Relaxed structures from a DFT study of these cases:
- an N dangling bond (backed by two Si and one Ga) with added F near the interface of Si3N4 on the polar faces of GaN
- an N dangling bond (backed by two Si and one Ga) near the interface of Si3N4 on the polar faces of GaN

They can include metastable forms and reference structures, such as a clean host or a free molecule. Learned potentials proposed many of the starting structures, and made any amorphous part.

A periodic cell (FGa75H21N146Si50, charge -1), relaxed in r2SCAN:
293
Lattice="11.4786 0 0 -0.4415 11.4701 0 -0.2932 -0.2245 23.9293" pbc="T T T"
H 7.218 10.316 0.029
N 10.181 1.229 0.443
N 0.052 6.615 0.545
N 9.198 4.405 0.684
N 7.012 1.966 0.809
N 3.855 2.713 0.843
N 0.776 3.554 0.842
N 6.143 4.98 0.763
N 2.186 8.855 0.834
N 10.561 9.629 0.782
N 4.338 11.098 0.809
N 1.706 0.428 0.857
N 3.071 5.773 0.872
N 8.318 7.353 0.92
N 5.278 8.078 0.893
N 7.433 10.405 1.014
Ga 8.763 2.496 1.239
Ga 10.153 7.833 1.331
Ga 9.252 10.967 1.296
Ga 0.415 1.671 1.361
Ga 5.706 3.172 1.405
Ga 10.967 4.871 1.413
Ga 4.766 6.26 1.409
Ga 1.796 7.027 1.358
Ga 0.856 10.176 1.384
Ga 6.554 0.277 1.468
Ga 3.392 0.902 1.458
Ga 2.593 4.08 1.46
Ga 7.86 5.558 1.452
Ga 3.932 9.34 1.492
Ga 7.016 8.615 1.551
N 0.364 1.738 3.341
N 8.807 2.504 3.269
N 10.977 4.83 3.338
N 1.701 7.089 3.35
N 10.114 7.844 3.303
N 9.23 10.935 3.29
N 6.545 0.198 3.416
N 3.483 0.948 3.411
N 5.662 3.261 3.369
N 2.578 4.001 3.407
N 7.883 5.549 3.376
N 4.823 6.317 3.383
N 3.918 9.364 3.414
N 0.824 10.121 3.364
N 7.011 8.612 3.458
Ga 1.689 0.448 3.986
Ga 10.099 1.233 3.987
Ga 7.023 2 3.959
Ga 3.908 2.735 4.027
Ga 0.81 3.507 3.995
Ga 9.219 4.266 3.976
Ga 6.109 5.03 4.015
Ga 3.031 5.806 3.977
Ga -0.045 6.601 4.01
Ga 8.361 7.334 4.009
Ga 2.129 8.86 4.02
Ga 10.538 9.644 3.968
Ga 7.469 10.425 4.003
Ga 5.237 8.083 4.054
Ga 4.352 11.157 4.057
N 7.008 1.989 5.931
N 9.216 4.275 5.93
N 3.022 5.806 5.945
N 10.53 9.647 5.932
N 1.688 0.456 5.961
N 10.094 1.222 5.954
N 3.902 2.743 5.979
N 0.81 3.51 5.953
N 6.114 5.034 5.958
N -0.065 6.584 5.959
N 8.344 7.345 5.952
N 5.227 8.096 5.989
N 2.13 8.875 5.97
N 7.456 10.413 5.957
N 4.343 11.159 6.001
Ga 6.56 0.208 6.595
Ga 3.445 0.965 6.623
Ga 0.379 1.731 6.623
Ga 8.764 2.492 6.583
Ga 5.672 3.245 6.59
Ga 2.576 4.025 6.6
Ga 10.981 4.79 6.586
Ga 7.883 5.554 6.558
Ga 4.783 6.3 6.598
Ga 1.712 7.086 6.593
Ga 10.103 7.879 6.598
Ga 7.004 8.625 6.574
Ga 3.894 9.37 6.613
Ga 0.808 10.15 6.621
Ga 9.217 10.91 6.609
N 8.752 2.498 8.534
N 5.658 3.239 8.54
N 10.988 4.793 8.537
N 7.871 5.569 8.494
N 4.78 6.29 8.544
N 1.711 7.09 8.535
N 10.103 7.907 8.547
N 6.987 8.629 8.516
N 6.54 0.194 8.555
N 3.437 0.968 8.578
N 0.383 1.729 8.597
N 2.571 4.021 8.558
N 3.883 9.357 8.551
N 0.809 10.149 8.593
N 9.208 10.909 8.568
Ga 9.199 4.305 9.117
Ga -0.061 6.604 9.14
Ga 8.327 7.358 9.118
Ga 5.225 8.084 9.143
Ga 10.078 1.228 9.196
Ga 6.982 1.978 9.183
Ga 3.889 2.752 9.219
Ga 0.827 3.517 9.243
Ga 6.119 5.019 9.156
Ga 3.006 5.802 9.204
Ga 2.125 8.861 9.23
Ga 7.436 10.398 9.188
Ga 4.31 11.141 9.178
Ga 1.698 0.442 9.29
Ga 10.539 9.682 9.291
N 9.187 4.348 11.034
N 8.329 7.383 11.029
N 10.046 1.246 11.133
N 6.973 1.958 11.144
N 6.126 4.985 11.104
N 2.993 5.804 11.148
N -0.072 6.64 11.056
N 5.227 8.048 11.077
N 4.261 11.092 11.111
N 3.882 2.757 11.171
N 0.817 3.532 11.236
N 2.13 8.835 11.183
N 7.414 10.395 11.151
N 1.701 0.428 11.271
N 10.539 9.747 11.319
Ga 6.461 0.154 11.717
Ga 8.751 2.574 11.676
Ga 10.946 4.872 11.652
Ga 7.857 5.626 11.705
Ga 4.785 6.253 11.715
Ga 10.075 7.901 11.736
Ga 6.98 8.589 11.706
Ga 5.654 3.217 11.78
Ga 1.661 7.053 11.828
Ga 3.914 9.282 11.765
Ga 3.475 0.964 11.867
Ga 0.334 1.716 11.853
Ga 2.592 4.054 11.933
Ga 9.107 11.003 11.88
Ga 0.914 10.102 12.034
H 3.752 1.117 13.446
H 0.179 1.541 13.387
N 6.08 -0.023 13.544
N 8.866 2.973 13.518
N 10.766 5.2 13.575
N 8.053 5.782 13.612
N 5 6.101 13.608
N 9.969 7.818 13.627
N 6.954 8.286 13.591
N 1.381 7.119 13.745
N 2.949 4.267 13.803
N 4.031 8.676 13.752
N 8.998 -0.011 13.912
N 5.565 3.127 13.857
H -0.041 4.54 14.002
N 1.542 9.805 13.965
H 6.541 3.363 14.076
Si 9.116 4.58 14.07
Si 8.37 7.417 14.147
H 4.234 9.612 14.139
Si 5.469 7.614 14.208
Si -0.244 6.838 14.271
H 0.443 2.687 14.441
Si 4.554 4.642 14.362
Si 2.353 8.333 14.505
H 9.309 10.982 14.478
Si 5.569 1.308 14.577
Si 6.939 11.159 14.619
Si 8.791 1.725 14.667
N 0.547 3.421 15.145
N 7.229 1.363 15.267
Si 2.173 3.904 15.277
Si 0.86 10.582 15.267
N 1.509 0.799 15.471
N 10.641 10.648 15.647
N 9.182 4.351 15.738
N 10.075 1.877 15.794
N 8.421 7.813 15.847
N 4.64 0.439 15.907
N 3.355 2.72 15.855
N 5.652 7.659 15.917
N 6.572 10.163 15.933
N -0.405 6.792 16.01
N 4.713 4.809 16.093
Si -0.153 0.821 16.193
Si 10.593 3.477 16.154
N 2.769 8.055 16.195
Si 2.991 1.154 16.276
H 9.039 5.154 16.337
N 1.962 5.253 16.404
Si 7.018 8.574 16.453
Si 9.776 7.617 16.897
Si 4.335 7.942 16.921
N 1.246 10.035 16.908
Si 5.262 10.852 16.942
Si 4.536 3.312 16.983
H 6.423 2.032 17.07
Si 0.502 5.768 17.145
Si 3.455 5.377 17.218
Si -0.424 10.249 17.349
N 11.067 4.212 17.599
N 4.216 9.582 17.565
N 5.695 2.33 17.725
Si 2.459 9.186 17.673
N 11.194 0.465 17.868
N 2.589 1.322 17.934
H 6.819 6.08 17.875
N 10.155 8.95 17.886
N 9.418 6.433 18.088
N 4.065 6.69 18.111
N 6.878 0.101 18.191
N 3.504 3.976 18.202
N 7.077 8.766 18.161
H 2.082 0.566 18.368
N 0.641 6.775 18.572
H 8.688 2.202 18.73
Si 7.954 6.016 18.811
Si 2.677 2.704 18.941
Si 7.429 10.349 18.896
Si 10.062 3.918 19.046
F 0.129 10.229 19.115
Si 5.935 1.252 19.167
N 9.603 2.257 19.166
N 8.356 4.448 19.343
Si 10.357 0.743 19.377
Si 10.603 6.549 19.353
N 2.121 8.839 19.473
N 9.031 10.701 19.549
Si 6.534 8.126 19.735
Si 10.258 9.382 19.745
Si 4.29 6.27 19.833
N 5.008 -0.088 19.986
N 1.312 3.001 19.972
Si 1.627 7.239 19.986
N 3.824 2.273 20.127
N 10.958 4.998 20.059
N 5.444 4.895 20.175
N 2.592 5.816 20.264
N 7.559 6.887 20.268
N 9.986 7.814 20.317
N 4.929 7.912 20.296
N 6.687 9.748 20.337
N 6.414 2.472 20.369
Si 7.123 4.043 20.436
N 2.165 0.267 20.559
Si 1.141 4.633 20.612
Si 3.792 0.714 20.812
Si 4.905 3.354 20.752
Si 4.824 9.727 20.844
Si 1.717 10.014 20.829
N 11.004 0.95 21.104
Si 1.148 1.56 21.06
N 0.046 9.71 21.337
Si 8.771 7.403 21.469
N 0.756 7.273 21.578
H 0.297 8.232 21.658
N 3.216 9.853 21.781
H -0.256 10.531 21.848
Si 7.321 10.095 21.926
N 8.392 0.292 22.151
N 7.376 4.3 22.178
N 0.792 4.78 22.325
N 8.263 8.752 22.344
N 4.527 3.63 22.413
N 9.579 6.02 22.359
N 5.602 10.155 22.438
H 7.596 0.817 22.532
N 4.118 0.934 22.489
Si 9.832 1.259 22.462
N 10.131 3.027 22.528
N 1.691 2.266 22.551
H 5.501 6.118 22.569
Si -0.126 6.202 22.637
Si 8.987 4.398 22.83
Si 5.798 4.718 22.937
Si 3.444 2.393 23.047
Si 0.395 3.318 23.045
Si 4.119 10.833 22.991
H 1.946 8.637 23.741
H 10.234 9.385 23.686
H 7.972 7.287 23.837
H 5.02 7.911 23.802

A periodic cell (FGa75H21N146Si50, charge -1), relaxed in r2SCAN:
293
Lattice="11.4786 0 0 -0.4415 11.4701 0 -0.2932 -0.2245 23.9293" pbc="T T T"
H 7.24 10.31 0.02
N 10.156 1.245 0.446
N 0.026 6.65 0.55
N 9.183 4.415 0.694
N 1.68 0.443 0.846
N 6.99 1.977 0.802
N 3.835 2.723 0.847
N 0.756 3.583 0.844
N 6.128 4.992 0.772
N 2.163 8.868 0.827
N 10.531 9.648 0.78
N 4.297 11.101 0.781
N 3.053 5.787 0.871
N 8.298 7.366 0.929
N 5.259 8.088 0.892
N 7.412 10.414 1.01
Ga 8.736 2.51 1.25
Ga 10.128 7.852 1.347
Ga 9.226 10.986 1.312
Ga 6.521 0.282 1.441
Ga 0.398 1.693 1.356
Ga 5.687 3.182 1.408
Ga 10.947 4.893 1.421
Ga 4.749 6.271 1.414
Ga 1.779 7.041 1.364
Ga 0.836 10.192 1.381
Ga 3.369 0.91 1.452
Ga 2.579 4.095 1.466
Ga 7.841 5.57 1.461
Ga 3.912 9.349 1.487
Ga 6.992 8.625 1.556
N 0.351 1.75 3.335
N 8.792 2.512 3.269
N 10.962 4.842 3.341
N 1.688 7.097 3.35
N 10.1 7.854 3.309
N 9.214 10.945 3.293
N 6.528 0.203 3.396
N 3.469 0.954 3.403
N 5.649 3.267 3.369
N 2.566 4.009 3.408
N 7.87 5.557 3.381
N 4.81 6.324 3.384
N 3.905 9.37 3.407
N 0.809 10.129 3.356
N 6.996 8.619 3.46
Ga 1.677 0.457 3.983
Ga 10.087 1.243 3.988
Ga 7.007 2.002 3.956
Ga 3.896 2.74 4.027
Ga 0.798 3.517 3.996
Ga 9.206 4.274 3.981
Ga 6.097 5.035 4.02
Ga 3.019 5.813 3.982
Ga -0.057 6.611 4.015
Ga 8.346 7.342 4.016
Ga 2.117 8.868 4.018
Ga 10.525 9.654 3.971
Ga 7.45 10.434 4.003
Ga 5.223 8.089 4.056
Ga 4.339 11.163 4.052
N 10.087 1.225 5.949
N 7.001 1.989 5.926
N 0.805 3.515 5.949
N 9.21 4.278 5.93
N 3.017 5.807 5.944
N 10.522 9.649 5.928
N 1.683 0.459 5.954
N 3.897 2.745 5.975
N 6.109 5.034 5.96
N -0.071 6.586 5.959
N 8.337 7.347 5.955
N 5.221 8.097 5.989
N 2.126 8.877 5.965
N 7.447 10.416 5.953
N 4.339 11.162 5.994
Ga 6.555 0.211 6.599
Ga 3.442 0.967 6.621
Ga 0.375 1.735 6.617
Ga 8.757 2.495 6.581
Ga 5.668 3.244 6.594
Ga 2.573 4.025 6.602
Ga 10.976 4.792 6.59
Ga 7.878 5.554 6.564
Ga 4.777 6.3 6.602
Ga 1.708 7.086 6.594
Ga 10.098 7.88 6.6
Ga 6.998 8.627 6.577
Ga 3.89 9.374 6.611
Ga 0.803 10.152 6.615
Ga 9.21 10.912 6.605
N 8.753 2.497 8.528
N 5.662 3.233 8.541
N 10.989 4.791 8.537
N 7.873 5.562 8.498
N 4.78 6.283 8.546
N 1.713 7.083 8.531
N 10.103 7.901 8.544
N 6.991 8.625 8.517
N 3.889 9.357 8.545
N 6.544 0.194 8.557
N 3.444 0.965 8.57
N 0.383 1.73 8.581
N 2.575 4.016 8.557
N 0.81 10.144 8.578
N 9.208 10.904 8.559
Ga 9.203 4.298 9.125
Ga -0.059 6.6 9.142
Ga 8.329 7.351 9.121
Ga 5.227 8.078 9.14
Ga 10.081 1.224 9.181
Ga 6.99 1.978 9.191
Ga 3.893 2.746 9.226
Ga 0.83 3.513 9.243
Ga 6.12 5.012 9.162
Ga 3.005 5.796 9.212
Ga 2.13 8.857 9.216
Ga 7.438 10.395 9.191
Ga 4.316 11.141 9.184
Ga 1.7 0.441 9.272
Ga 10.541 9.676 9.281
N 9.2 4.333 11.043
N 8.337 7.365 11.032
N 10.057 1.232 11.108
N 6.133 4.973 11.109
N -0.065 6.634 11.058
N 5.237 8.034 11.069
N 4.281 11.091 11.115
N 1.703 0.424 11.23
N 6.996 1.959 11.153
N 3.894 2.748 11.175
N 0.826 3.526 11.23
N 2.993 5.793 11.158
N 2.143 8.827 11.161
N 7.425 10.386 11.156
N 10.547 9.731 11.3
Ga 6.476 0.156 11.731
Ga 8.783 2.555 11.691
Ga 10.962 4.864 11.66
Ga 7.867 5.605 11.71
Ga 4.789 6.24 11.715
Ga 10.081 7.892 11.738
Ga 6.988 8.575 11.701
Ga 3.926 9.279 11.744
Ga 0.344 1.706 11.838
Ga 5.664 3.202 11.789
Ga 1.667 7.056 11.827
Ga 3.468 0.95 11.878
Ga 2.599 4.036 11.948
Ga 9.131 10.993 11.858
Ga 0.924 10.106 11.993
H 3.635 1.057 13.435
H 0.172 1.527 13.36
N 9.017 2.929 13.535
N 6.16 0.031 13.568
N 10.799 5.214 13.581
N 8.074 5.728 13.621
N 4.993 6.08 13.61
N 9.963 7.812 13.633
N 6.965 8.243 13.579
N 1.382 7.174 13.748
N 4.063 8.688 13.716
N 2.957 4.222 13.822
N 9.096 -0.033 13.914
N 5.614 3.122 13.881
N 1.584 9.873 13.88
H -0.006 4.553 14.028
H 6.579 3.415 14.08
Si 9.175 4.552 14.077
Si 8.369 7.373 14.139
H 4.286 9.619 14.106
Si 5.473 7.594 14.195
Si -0.235 6.847 14.275
Si 4.555 4.616 14.37
H 9.394 10.918 14.428
H 0.457 2.67 14.493
Si 2.379 8.398 14.461
Si 7.028 11.168 14.621
Si 5.717 1.352 14.657
Si 8.927 1.7 14.708
N 0.53 3.468 15.128
Si 1.063 10.784 15.175
N 7.372 1.368 15.294
Si 2.191 3.83 15.305
N 1.421 1.012 15.356
N 9.209 4.282 15.743
N 10.842 10.572 15.65
N 8.406 7.754 15.848
N 4.816 0.537 15.943
N 10.139 1.8 15.943
N 3.358 2.636 15.898
N 5.657 7.648 15.899
N 6.684 10.162 15.932
N -0.431 6.758 16.022
N 4.702 4.776 16.094
N 2.802 8.155 16.149
Si 10.635 3.441 16.187
Si -0.04 0.768 16.266
Si 2.97 1.008 16.362
H 9.001 5.047 16.369
N 1.965 5.253 16.401
Si 7.019 8.553 16.448
N 2.089 10.754 16.578
Si 9.719 7.502 16.902
Si 4.353 7.957 16.916
Si 5.349 10.879 16.903
Si 4.504 3.281 17.002
H 6.435 2.09 17.119
Si 0.505 5.753 17.15
Si 3.465 5.382 17.199
Si -0.543 10.076 17.248
F 0.727 8.998 17.263
Si 2.579 9.419 17.46
N 11.084 4.202 17.627
N 4.367 9.578 17.554
N 5.718 2.39 17.783
H 6.794 5.988 17.869
N 9.952 8.925 17.907
N -0.128 0.178 17.983
N 2.468 1.457 17.963
N 9.376 6.362 18.113
N 4.067 6.698 18.088
N 6.899 0.128 18.19
N 3.505 4.022 18.225
N 7.067 8.74 18.163
H 2.03 0.695 18.454
H 8.856 2.086 18.521
N 0.571 6.765 18.593
Si 7.907 5.939 18.83
Si 7.37 10.339 18.888
Si 2.637 2.792 18.968
N 9.703 2.169 19.082
Si 10.082 3.869 19.065
Si 5.942 1.264 19.164
N 2.166 8.933 19.294
Si 10.39 0.641 19.422
N 8.357 4.376 19.375
Si 10.552 6.499 19.385
Si 10.044 9.28 19.635
N 8.955 10.678 19.558
Si 6.485 8.107 19.72
Si 4.264 6.277 19.813
Si 1.618 7.336 19.883
N 4.969 -0.053 19.952
N 1.275 3.069 20.012
N 10.917 4.978 20.098
N 3.768 2.325 20.159
N 5.424 4.896 20.188
N 2.546 5.9 20.259
N 7.483 6.842 20.265
N 9.883 7.758 20.327
N 4.884 7.909 20.288
N 6.624 9.739 20.321
N 6.381 2.45 20.418
N 2.128 0.331 20.534
Si 7.11 4.003 20.465
N -0.044 9.883 20.533
Si 1.118 4.699 20.631
Si 1.713 10.075 20.553
Si 3.767 0.755 20.799
Si 4.882 3.368 20.77
Si 4.762 9.73 20.797
N 10.991 0.937 21.146
Si 1.127 1.619 21.074
H -0.406 10.68 21.072
Si 8.678 7.366 21.477
H 0.143 8.251 21.509
N 0.7 7.399 21.556
N 3.128 9.886 21.68
Si 7.248 10.093 21.914
N 8.357 0.284 22.162
N 7.362 4.297 22.197
N 0.774 4.859 22.343
N 8.194 8.745 22.328
N 4.511 3.648 22.434
N 9.541 6.035 22.379
N 5.521 10.148 22.406
H 7.56 0.821 22.525
N 4.074 0.947 22.481
Si 9.801 1.263 22.495
N 10.121 3.043 22.525
N 1.669 2.314 22.562
H 5.499 6.133 22.577
Si -0.163 6.268 22.648
Si 8.969 4.404 22.845
Si 5.783 4.732 22.948
Si 0.379 3.374 23.049
Si 4.041 10.831 22.953
Si 3.424 2.413 23.052
H 1.926 8.64 23.733
H 10.164 9.404 23.688
H 7.952 7.297 23.847
H 5.006 7.918 23.801

A periodic cell (FGa75H21N146Si50, charge -1), relaxed in r2SCAN:
293
Lattice="11.4786 0 0 -0.4415 11.4701 0 -0.2932 -0.2245 23.9293" pbc="T T T"
N 10.191 1.255 0.433
N 0.065 6.622 0.555
N 9.209 4.431 0.686
N 1.711 0.422 0.834
N 7.026 1.971 0.8
N 3.865 2.717 0.838
N 0.79 3.566 0.842
N 6.155 4.987 0.772
N 2.194 8.859 0.835
N 10.563 9.631 0.791
N 4.364 11.104 0.797
N 3.08 5.775 0.87
N 8.328 7.358 0.899
N 5.281 8.08 0.882
N 7.457 10.403 0.965
Ga 8.773 2.511 1.242
Ga 10.17 7.833 1.345
Ga 9.263 10.984 1.293
Ga 3.402 0.902 1.441
Ga 0.431 1.678 1.352
Ga 5.714 3.172 1.403
Ga 10.98 4.875 1.42
Ga 4.773 6.261 1.416
Ga 1.81 7.03 1.367
Ga 0.865 10.176 1.395
Ga 6.577 0.277 1.46
Ga 2.607 4.083 1.465
Ga 7.864 5.558 1.473
Ga 7.018 8.624 1.526
Ga 3.941 9.349 1.484
N 0.372 1.735 3.331
N 8.813 2.506 3.265
N 10.982 4.828 3.342
N 10.115 7.841 3.304
N 9.233 10.936 3.28
N 6.555 0.193 3.404
N 3.487 0.943 3.396
N 5.668 3.255 3.365
N 2.584 3.998 3.408
N 7.886 5.548 3.386
N 4.827 6.315 3.384
N 1.705 7.087 3.352
N 7.018 8.61 3.433
N 3.923 9.363 3.405
N 0.828 10.119 3.364
Ga 1.696 0.446 3.988
Ga 10.105 1.232 3.985
Ga 7.029 1.995 3.959
Ga 3.912 2.728 4.025
Ga 0.816 3.502 3.997
Ga 9.226 4.264 3.984
Ga 6.109 5.024 4.02
Ga 3.034 5.803 3.983
Ga -0.04 6.598 4.016
Ga 8.36 7.335 4.014
Ga 5.243 8.083 4.049
Ga 2.135 8.858 4.022
Ga 10.54 9.644 3.969
Ga 7.474 10.421 4.001
Ga 4.358 11.155 4.051
N 10.095 1.212 5.948
N 7.008 1.977 5.926
N 9.215 4.265 5.931
N 3.019 5.797 5.945
N 10.527 9.639 5.928
N 1.688 0.447 5.959
N 3.901 2.732 5.973
N 0.81 3.499 5.95
N 6.111 5.023 5.957
N -0.067 6.576 5.96
N 8.34 7.338 5.952
N 5.226 8.09 5.981
N 2.129 8.868 5.967
N 7.456 10.404 5.95
N 4.343 11.152 5.993
Ga 6.559 0.197 6.599
Ga 3.444 0.955 6.626
Ga 0.378 1.721 6.627
Ga 8.764 2.478 6.584
Ga 5.671 3.232 6.59
Ga 2.576 4.014 6.602
Ga 10.982 4.78 6.589
Ga 7.881 5.544 6.559
Ga 4.78 6.293 6.596
Ga 1.71 7.079 6.599
Ga 10.101 7.872 6.602
Ga 7 8.618 6.579
Ga 3.891 9.364 6.613
Ga 0.805 10.142 6.624
Ga 9.215 10.9 6.613
N 8.748 2.474 8.529
N 5.652 3.219 8.534
N 10.985 4.777 8.534
N 7.864 5.549 8.49
N 4.771 6.277 8.537
N 1.703 7.079 8.537
N 10.094 7.894 8.546
N 6.977 8.617 8.516
N 3.872 9.346 8.548
N 6.535 0.177 8.555
N 3.431 0.951 8.577
N 0.376 1.712 8.595
N 2.567 4.005 8.555
N 0.797 10.134 8.591
N 9.202 10.892 8.569
Ga 9.194 4.28 9.111
Ga 6.107 5.001 9.149
Ga -0.071 6.589 9.142
Ga 8.317 7.341 9.114
Ga 5.211 8.07 9.142
Ga 10.074 1.207 9.206
Ga 6.978 1.962 9.188
Ga 3.883 2.734 9.224
Ga 0.823 3.498 9.246
Ga 2.996 5.788 9.206
Ga 2.113 8.851 9.239
Ga 7.431 10.384 9.2
Ga 4.305 11.126 9.187
Ga 1.691 0.424 9.296
Ga 10.53 9.666 9.305
N 9.18 4.308 11.022
N 8.307 7.355 11.019
N 10.043 1.214 11.141
N 6.967 1.939 11.147
N 6.104 4.96 11.09
N 2.976 5.786 11.146
N -0.09 6.62 11.054
N 5.201 8.03 11.068
N 4.255 11.075 11.117
N 3.873 2.735 11.173
N 0.81 3.508 11.234
N 2.106 8.825 11.191
N 7.407 10.375 11.162
N 1.687 0.403 11.267
N 10.524 9.721 11.331
Ga 10.935 4.846 11.643
Ga 6.453 0.136 11.73
Ga 8.75 2.538 11.689
Ga 7.845 5.584 11.672
Ga 4.771 6.232 11.71
Ga 10.048 7.876 11.741
Ga 6.956 8.563 11.696
Ga 5.644 3.194 11.782
Ga 1.644 7.037 11.829
Ga 3.893 9.266 11.767
Ga 3.457 0.941 11.878
Ga 0.331 1.693 11.863
Ga 2.585 4.034 11.936
Ga 9.1 10.979 11.916
Ga 0.891 10.087 12.067
H 3.677 1.073 13.446
H 0.208 1.514 13.401
N 8.905 2.916 13.531
N 6.097 -0.014 13.561
N 10.753 5.164 13.558
N 8.017 5.692 13.565
N 4.97 6.084 13.602
N 9.905 7.762 13.625
N 6.905 8.233 13.565
N 1.347 7.111 13.736
N 3.98 8.67 13.746
N 2.948 4.24 13.804
N 9.022 -0.039 13.945
N 5.573 3.109 13.868
H -0.051 4.511 13.992
N 1.475 9.798 14.016
H 6.548 3.363 14.074
Si 9.111 4.533 14.059
Si 8.294 7.324 14.113
H 4.191 9.599 14.145
Si 5.414 7.603 14.201
Si -0.279 6.806 14.252
Si 4.55 4.625 14.366
H 0.446 2.659 14.475
Si 2.298 8.333 14.517
H 9.348 10.963 14.544
Si 5.617 1.308 14.611
Si 6.958 11.14 14.636
Si 8.833 1.691 14.707
N 0.547 3.415 15.155
N 7.261 1.344 15.302
Si 2.173 3.895 15.281
Si 0.794 10.561 15.343
N 1.526 0.768 15.56
N 9.178 4.335 15.732
N 10.594 10.71 15.657
N 8.279 7.592 15.807
N 4.663 0.448 15.923
N 10.09 1.878 15.872
N 3.363 2.721 15.869
N 5.57 7.672 15.906
N 6.57 10.125 15.929
N -0.435 6.745 15.976
N 4.724 4.809 16.097
Si 10.6 3.488 16.176
N 2.715 8.084 16.206
Si -0.141 0.809 16.281
Si 3.014 1.156 16.305
H 8.999 5.144 16.311
N 1.976 5.262 16.392
Si 6.987 8.513 16.437
Si 9.694 7.582 16.791
Si 4.278 7.975 16.922
Si 5.264 10.833 16.944
Si 4.545 3.319 16.992
N 1.101 9.97 17.003
H 6.43 2.033 17.06
Si 0.514 5.798 17.118
Si 3.463 5.386 17.213
Si -0.59 10.166 17.431
N 11.091 4.25 17.601
N 9.807 8.985 17.591
N 4.162 9.608 17.578
N 5.713 2.337 17.727
Si 2.388 9.202 17.706
N 11.207 0.403 17.965
N 2.605 1.332 17.966
H 6.804 6.105 17.967
N 9.423 6.439 18.086
N 4.045 6.71 18.112
N 7.015 8.739 18.148
N 6.9 0.086 18.174
N 3.514 3.99 18.211
H 2.017 0.603 18.347
N 0.685 6.872 18.512
H 8.72 2.281 18.795
Si 7.982 6.048 18.847
Si 7.473 10.325 18.854
Si 2.666 2.729 18.951
Si 5.979 1.252 19.149
Si 10.1 3.997 19.055
N 9.659 2.323 19.178
Si 10.64 6.696 19.272
F -0.189 9.939 19.339
Si 10.342 0.771 19.408
N 8.377 4.485 19.391
N 2.105 8.894 19.532
Si 6.521 8.141 19.721
N 8.96 10.793 19.689
Si 4.281 6.29 19.827
N 5.019 -0.047 19.98
N 1.28 3.031 19.968
N 10.992 5.126 20.033
Si 1.631 7.281 19.992
N 3.778 2.327 20.177
N 5.45 4.928 20.186
N 2.582 5.842 20.256
N 7.598 6.959 20.312
N 4.928 7.92 20.309
N 10.108 7.913 20.316
N 6.667 9.77 20.302
N 6.407 2.495 20.358
Si 7.13 4.057 20.444
N 2.161 0.288 20.553
Si 1.136 4.676 20.597
Si 10.102 9.605 20.606
Si 3.795 0.75 20.801
Si 4.904 3.384 20.75
Si 4.842 9.754 20.823
Si 1.736 10.057 20.866
N 10.999 0.972 21.136
Si 1.145 1.587 21.06
Si 8.879 7.446 21.387
N 0.832 7.31 21.641
N 0.121 9.844 21.649
H 0.422 8.254 21.776
N 3.258 9.886 21.792
Si 7.371 10.304 21.798
N 8.703 9.137 21.968
N 8.352 0.472 22.139
N 7.389 4.32 22.188
N 0.801 4.81 22.317
N 4.547 3.654 22.423
N 9.588 6.09 22.37
N 5.675 10.195 22.414
H 0.067 10.492 22.428
N 4.135 0.955 22.483
Si 9.839 1.34 22.465
N 1.704 2.291 22.549
N 10.152 3.089 22.531
H 7.575 0.963 22.595
H 5.53 6.141 22.588
Si -0.096 6.232 22.651
Si 8.996 4.44 22.833
Si 5.812 4.735 22.947
Si 3.459 2.414 23.039
Si 0.419 3.353 23.045
Si 4.169 10.865 22.981
H 1.952 8.632 23.742
H 10.229 9.387 23.696
H 8.011 7.127 23.812
H 4.998 7.895 23.79
H 6.932 10.118 23.907
